pristine (110) surface of rutile SnO2, ordered monolayer of the amine C4H11N (R-NH2 → RNH2*, R = butyl), surface density 3.11 molecules per nm², 2 in each cell
functional: rev-vdW-DF2
remark: not checked against measurements; sensitive to the slab's thickness
grafting energy per molecule from the vapour onto the ungrafted surface (favourable when negative): -2.03 eV
ΔE_rxn per unit area (vs uncoated surface + gas, negative if exothermic): -6.3 eV/nm²

clean copper (100) surface, ordered monolayer of the amine C6H7N (R-NH2 → RNH2*, R = phenyl), surface density 5.26 molecules per nm², 2 in each cell
functional: r2SCAN+rVV10 on rev-vdW-DF2 geometries
remark: not checked against measurements; not every molecule is bonded to the surface
grafting energy per molecule from the vapour onto the ungrafted surface (favourable when negative): -0.91 eV

clean platinum (111) surface, ordered monolayer of the phosphonic acid C12H24F3O3P (R-PO(OH)2 → RPO3H* + ½ H2, R = 12,12,12-trifluorododecyl), surface density 4.28 molecules per nm², 2 in each cell
functional: rev-vdW-DF2
remark: not checked against measurements
grafting energy per molecule from the vapour onto the ungrafted surface (favourable when negative): -1.76 eV
ΔE_rxn per unit area (vs uncoated surface + gas, negative if exothermic): -7.6 eV/nm²
substrate work function before coating: 5.99 eV

clean nickel (111) surface, ordered monolayer of the thiol C6H6S (R-SH → RS* + ½ H2, R = phenyl), surface density 4.81 molecules per nm², 2 in each cell
functional: rev-vdW-DF2
remark: not checked against measurements
grafting energy per molecule from the vapour onto the ungrafted surface (favourable when negative): -1.90 eV
ΔE_rxn per unit area (vs uncoated surface + gas, negative if exothermic): -9.1 eV/nm²
substrate work function before coating: 5.36 eV

clean tantalum (110) surface, ordered monolayer of the thiol C18H38S (R-SH → RS* + ½ H2, R = octadecyl), surface density 5.21 molecules per nm², 2 in each cell
functional: optB88-vdW on rev-vdW-DF2 geometries
remark: not checked against measurements
grafting energy per molecule from the vapour onto the ungrafted surface (favourable when negative): -4.59 eV

clean iridium (111) surface, ordered monolayer of the sulfonic acid C4H10O3S (R-SO3H → RSO3* + ½ H2, R = butyl), surface density 3.93 molecules per nm², 1 in each cell
functional: BEEF-vdW on rev-vdW-DF2 geometries
remark: not checked against measurements; a thicker slab probably binds a little more strongly
grafting energy per molecule from the vapour onto the ungrafted surface (favourable when negative): -0.74 eV

bare wurtzite ZnO(10-10), ordered monolayer of the thiol C2H6S (R-SH → RS* + H*, R = ethyl, H* on a surface anion), surface density 4.47 molecules per nm², 3 in each cell
functional: r2SCAN+rVV10 on rev-vdW-DF2 geometries
remark: not checked against measurements
grafting energy per molecule from the vapour onto the ungrafted surface (favourable when negative): -2.06 eV

bare Al(111), ordered monolayer of the sulfonic acid C10H5F17O3S (R-SO3H → RSO3* + ½ H2, R = 1H,1H,2H,2H-perfluorodecyl), 2.42 molecules per nm², 1 per cell
functional: r2SCAN+rVV10 on rev-vdW-DF2 geometries
remark: not checked against measurements; a thicker slab binds a little more weakly
grafting energy per molecule from the vapour onto the ungrafted surface (favourable when negative): -2.76 eV

bare Ti(0001), ordered monolayer of the phosphonic acid C8H19O3P (R-PO(OH)2 → RPO3H* + ½ H2, R = octyl), 3.85 molecules per nm², 2 per cell
functional: rev-vdW-DF2
remark: not checked against measurements; r2SCAN+rVV10's magnetism here may be an artefact; a packing with broken molecules is lower, so the layer may not last; without spin, though the layer may be magnetic
grafting energy per molecule from the vapour onto the ungrafted surface (favourable when negative): -4.38 eV
ΔE_rxn per unit area (vs uncoated surface + gas, negative if exothermic): -16.9 eV/nm²

bare θ-TaN(0001), ending in Ta, ordered monolayer of the thiol C10H5F17S (R-SH → RS* + ½ H2, R = 1H,1H,2H,2H-perfluorodecyl), 3.36 molecules per nm², 1 per cell
functional: rev-vdW-DF2
remark: not checked against measurements; the uncoated surface has a lower, rebuilt form
grafting energy per molecule from the vapour onto the ungrafted surface (favourable when negative): -3.58 eV
ΔE_rxn per unit area (vs uncoated surface + gas, negative if exothermic): -12.0 eV/nm²

bare RuAl(110), ordered monolayer of the sulfonic acid C18H38O3S (R-SO3H → RSO3* + ½ H2, R = octadecyl), 3.99 molecules per nm², 1 per cell
functional: rev-vdW-DF2
remark: not checked against measurements; r2SCAN+rVV10's magnetism here may be an artefact
grafting energy per molecule from the vapour onto the ungrafted surface (favourable when negative): -3.08 eV
ΔE_rxn per unit area (vs uncoated surface + gas, negative if exothermic): -12.3 eV/nm²
substrate work function before coating: 4.98 eV

OH-saturated 4H-SiC(0001), each outermost Si carrying one OH, ordered monolayer of the silanetriol C11H26O3Si (O-H* + R-Si(OH)3 → O-Si(OH)2R* + H2O, R = undecyl), surface density 4.07 molecules per nm², 1 in each cell
functional: rev-vdW-DF2
remark: not checked against measurements; on the hexagonally stacked one of this polytype's two terraces; the silanes aren't cross-linked
grafting energy per molecule from the vapour onto the ungrafted surface (favourable when negative): -1.26 eV
ΔE_rxn per unit area (vs uncoated surface + gas, negative if exothermic): -5.1 eV/nm²

pristine NiAl(110), ordered monolayer of the carboxylic acid C13H23F3O2 (R-COOH → RCOO* + ½ H2, R = 12,12,12-trifluorododecyl), surface density 3.46 molecules per nm², 2 in each cell
functional: rev-vdW-DF2
remark: not checked against measurements
grafting energy per molecule from the vapour onto the ungrafted surface (favourable when negative): -2.46 eV
ΔE_rxn per unit area (vs uncoated surface + gas, negative if exothermic): -8.5 eV/nm²
substrate work function before coating: 4.89 eV

pristine GaN(10-10), ordered monolayer of the carboxylic acid C13H26O2 (R-COOH → RCOO* + H*, R = dodecyl, H* on a surface anion), surface density 3.04 molecules per nm², 1 in each cell
functional: rev-vdW-DF2
remark: not checked against measurements
grafting energy per molecule from the vapour onto the ungrafted surface (favourable when negative): -4.29 eV
ΔE_rxn per unit area (vs uncoated surface + gas, negative if exothermic): -13.1 eV/nm²

clean TiO2 anatase (101), ordered monolayer of the carboxylic acid C12H25NO2 (R-COOH → RCOO* + H*, R = 11-aminoundecyl, H* on a surface anion), surface density 5.17 molecules per nm², 2 in each cell
functional: r2SCAN+rVV10 on rev-vdW-DF2 geometries
remark: not checked against measurements
grafting energy per molecule from the vapour onto the ungrafted surface (favourable when negative): -2.34 eV

α-quartz SiO2(0001) with 9.7 geminal silanols per nm², ordered monolayer of the aminosilane C10H12F5NSi (O-H* + R-SiMe2(NMe2) → O-SiMe2R* + HNMe2, R = pentafluorophenyl), 3.25 molecules per nm², 2 per cell
functional: rev-vdW-DF2
remark: not checked against measurements; includes a rearrangement of the surface
grafting energy per molecule from the vapour onto the ungrafted surface (favourable when negative): -0.15 eV
ΔE_rxn per unit area (vs uncoated surface + gas, negative if exothermic): -0.5 eV/nm²

H-capped Si(111) (every first-layer Si bearing a single H), ordered monolayer of the alkene C8H3F5 (Si-H* + R-CH=CH2 → Si-CH2CH2R*, R = pentafluorophenyl), surface density 3.13 molecules per nm², 2 in each cell
functional: r2SCAN+rVV10 on rev-vdW-DF2 geometries
remark: not checked against measurements
grafting energy per molecule from the vapour onto the ungrafted surface (favourable when negative): -1.82 eV

bare monoclinic HfO2(001), ordered monolayer of the carboxylic acid C7H5F9O2 (R-COOH → RCOO* + H*, R = 1H,1H,2H,2H-perfluorohexyl, H* on a surface anion), 1.9 molecules per nm², 1 per cell
functional: r2SCAN+rVV10 on rev-vdW-DF2 geometries
remark: not checked against measurements; the surface may rebuild to a lower form; includes a rearrangement of the surface
grafting energy per molecule from the vapour onto the ungrafted surface (favourable when negative): -3.73 eV

pristine AlN(10-10), ordered monolayer of the thiol C6H6S (R-SH → RS* + H*, R = phenyl, H* on a surface anion), surface density 4.32 molecules per nm², 2 in each cell
functional: BEEF-vdW on rev-vdW-DF2 geometries
remark: not checked against measurements
grafting energy per molecule from the vapour onto the ungrafted surface (favourable when negative): -2.85 eV

clean silver (111) surface, ordered monolayer of the phosphonic acid C10H6F17O3P (R-PO(OH)2 → RPO3* + H2, R = 1H,1H,2H,2H-perfluorodecyl), surface density 3.47 molecules per nm², 1 in each cell
functional: BEEF-vdW on rev-vdW-DF2 geometries
remark: not checked against measurements
grafting energy per molecule from the vapour onto the ungrafted surface (favourable when negative): -0.61 eV
substrate work function before coating: 4.63 eV

clean ruthenium (0001) surface, ordered monolayer of the sulfonic acid C10H5F17O3S (R-SO3H → RSO3* + ½ H2, R = 1H,1H,2H,2H-perfluorodecyl), surface density 2.65 molecules per nm², 1 in each cell
functional: BEEF-vdW on rev-vdW-DF2 geometries
remark: not checked against measurements
grafting energy per molecule from the vapour onto the ungrafted surface (favourable when negative): -2.18 eV
substrate work function before coating: 5.24 eV

bare monoclinic ZrO2(001), ordered monolayer of the thiol C6H6S (R-SH → RS* + H*, R = phenyl, H* on a surface anion), 2.48 molecules per nm², 2 per cell
functional: rev-vdW-DF2
remark: not checked against measurements; the surface may rebuild to a lower form
grafting energy per molecule from the vapour onto the ungrafted surface (favourable when negative): -1.75 eV
ΔE_rxn per unit area (vs uncoated surface + gas, negative if exothermic): -4.4 eV/nm²

pristine ZrN(100), ordered monolayer of the amine C4H11N (R-NH2 → RNH2*, R = butyl), surface density 4.77 molecules per nm², 1 in each cell
functional: rev-vdW-DF2
remark: not checked against measurements
grafting energy per molecule from the vapour onto the ungrafted surface (favourable when negative): -1.18 eV
ΔE_rxn per unit area (vs uncoated surface + gas, negative if exothermic): -5.6 eV/nm²
substrate work function before coating: 2.73 eV

pristine TiC(100), ordered monolayer of the amine C12H27N (R-NH2 → RNH2*, R = dodecyl), surface density 4.29 molecules per nm², 2 in each cell
functional: r2SCAN+rVV10 on rev-vdW-DF2 geometries
remark: not checked against measurements
grafting energy per molecule from the vapour onto the ungrafted surface (favourable when negative): -1.81 eV
substrate work function before coating: 4.55 eV